DFT results

Mg2Cd5STe6 (Cm) | HSE06 | computed widest DOS gap near the Fermi level E_F: 1.820 eV | computed energy separation between the highest filled and lowest empty states: 1.820 eV